| Formula | Symmetry | Case | Functional | Remark | Result |
|---|---|---|---|---|---|
| B8Co3Fe5 | Cm | - | GGA-PBEsol | doubtful: the average over energy may be far from the value at the Fermi level itself, and can even change the other way | density of states within about 0.4 eV of the Fermi energy 0.733 states/eV per atom |
| Co2Sn3 | P-4c2 | +2% (001) biaxial strain, out-of-plane dimension fixed | GGA-PBEsol | - | density of states within about 0.4 eV of the Fermi energy 0.718 states/eV per atom; mean biaxial stress (tension positive) 5.142 GPa |
| CsCl-type CoSi | Pm-3m | spins alternating (111) planes | MN15-L | - | density of states within about 0.4 eV of the Fermi energy 0.862 states/eV per atom; maximum atom-resolved spin moment 0.009 Bohr magnetons |
| Sb2AsTe | C2/m | +4.5% shear strain between [010] and [100] | r²SCAN+SOC | - | density of states within about 0.4 eV of the Fermi energy 0.531 states/eV per atom |
| Co4GeNi4Si3 | Pm | - | HSE | - | density of states within about 0.4 eV of the Fermi energy 0.472 states/eV per atom |
| BaFeP2Pd | F222 | constrained to the BaFeNiP2 lattice | HSE | - | density of states within about 0.4 eV of the Fermi energy 0.447 states/eV per atom |
| Al2As3N3P4 | Amm2 | - | HSE06+D3(BJ) | doubtful | density of states within about 0.4 eV of the Fermi energy 0.180 states/eV per atom |
| Ga7NAs6 | R3m | on the lattice of In7NAs6 | GGA-PBEsol | - | density of states within about 0.4 eV of the Fermi energy 0.127 states/eV per atom |
| ReS8Ta3 | P-6m2 | (0001)-plane biaxial strain: +4.5% | DFT-LDA | - | density of states within about 0.4 eV of the Fermi energy 0.639 states/eV per atom |
| CoIr2Ni3Pd2Si4 | Fmm2 | +1.5% shear, axes [010] and [100] | r²SCAN+SOC | - | density of states within about 0.4 eV of the Fermi energy 0.491 states/eV per atom |
| TiCr2AlC2 | P63/mmc | +2% uniaxial strain along [0001] | GGA-PBEsol | - | density of states within about 0.4 eV of the Fermi energy 0.685 states/eV per atom; spin polarization near E_F 10.98 %; maximum atom-resolved spin moment 0.531 Bohr magnetons; E(ε) − E(0) 4.044 meV per atom; uniaxial tensile stress (negative in compression) 6.020 GPa |
| Cr6FePd5 | Immm | - | GGA-PBEsol | doubtful | density of states within about 0.4 eV of the Fermi energy 1.052 states/eV per atom; spin polarization near E_F 28.66 %; maximum atom-resolved spin moment 2.436 Bohr magnetons |
| CuGeP2 | Fdd2 | - | GGA-PBEsol | - | density of states within about 0.4 eV of the Fermi energy 0.439 states/eV per atom |
| In3Al2B2N7 | I4mm | at 3 GPa | AM05 | - | density of states within about 0.4 eV of the Fermi energy 0.122 states/eV per atom |
| Al7Nb2Ni2Ta | Cm | +3% axial strain in the [010] direction | HSE | - | density of states within about 0.4 eV of the Fermi energy 0.380 states/eV per atom |
| HfZr2TaSe8 | P2/m | - | optB88-vdW | - | density of states within about 0.4 eV of the Fermi energy 0.315 states/eV per atom |
| Ca3W2N6 | I4/mmm | -1% biaxial strain in the (001) plane | r²SCAN | - | density of states within about 0.4 eV of the Fermi energy 0.083 states/eV per atom; E(ε) − E(0) 3.395 meV per atom; mean biaxial stress (tension positive) -3.742 GPa |
| Mo3S8Ta | Imm2 | under 3 GPa pressure | r²SCAN+D3(BJ) | - | density of states within about 0.4 eV of the Fermi energy 0.243 states/eV per atom |
| Ba3O7V2 | I4/mmm | ferromagnetic configuration | DFT-LDA | - | density of states within about 0.4 eV of the Fermi energy 0.371 states/eV per atom; spin polarization near E_F 14.76 %; maximum atom-resolved spin moment 0.304 Bohr magnetons |
| Fe5S8V | Pm | under 20 GPa pressure | LAK | - | density of states within about 0.4 eV of the Fermi energy 0.443 states/eV per atom |
| Fe7Pd3 | C2/m | ferromagnetic configuration | MVS | - | density of states within about 0.4 eV of the Fermi energy 0.801 states/eV per atom; spin polarization near E_F -70.14 %; maximum atom-resolved spin moment 3.146 Bohr magnetons |
| Ag3LaO4 | Pm-3n | - | AM05 | - | density of states within about 0.4 eV of the Fermi energy 0.342 states/eV per atom |
| Ga2Rh2U | Fmmm | - | DFT-LDA | - | density of states within about 0.4 eV of the Fermi energy 1.754 states/eV per atom; maximum atom-resolved spin moment 1.889 Bohr magnetons |
| Pt8Cu3AgGa4 | Immm | at 2.5 GPa | r²SCAN | - | density of states within about 0.4 eV of the Fermi energy 0.246 states/eV per atom |
| Fe3Mn13 | Amm2 | (100)-plane biaxial strain: +2.4% | GGA-PBEsol | doubtful | density of states within about 0.4 eV of the Fermi energy 1.245 states/eV per atom; spin polarization near E_F -9.56 %; maximum atom-resolved spin moment 1.567 Bohr magnetons; E(ε) − E(0) 9.872 meV per atom; mean biaxial stress (tension positive) 5.840 GPa |
| AgCuIn6Ni4 | P2/m | +0.8% axial strain in the [100] direction | GGA-PBEsol | - | density of states within about 0.4 eV of the Fermi energy 0.454 states/eV per atom; E(ε) − E(0) 0.491 meV per atom; uniaxial tensile stress (negative in compression) 1.096 GPa |
| Cd7Ir3 | Im-3m | - | OFR2 | - | density of states within about 0.4 eV of the Fermi energy 0.493 states/eV per atom |
| MnSi6 | Cmcm | constrained to the MnAl6 lattice | GGA-PBEsol | - | density of states within about 0.4 eV of the Fermi energy 0.606 states/eV per atom; spin polarization near E_F 3.21 %; maximum atom-resolved spin moment 1.327 Bohr magnetons |
| Al2N2Ti3V | P-3m1 | - | N12 | - | density of states within about 0.4 eV of the Fermi energy 0.514 states/eV per atom |
| Pt4Ni3Sn | I4/mmm | spins alternating (100) planes | GGA-PBEsol | - | density of states within about 0.4 eV of the Fermi energy 1.304 states/eV per atom; maximum atom-resolved spin moment 0.273 Bohr magnetons; ΔE relative to the ferromagnetic (FM) start 12.39 meV per Ni atom |
| YNi4Si6 | I-42m | on the lattice of YRu4Si6 | MS0 | - | density of states within about 0.4 eV of the Fermi energy 0.442 states/eV per atom |
| Ba4IrS6 | R-3c | - | DFT-LDA | - | density of states within about 0.4 eV of the Fermi energy 0.588 states/eV per atom |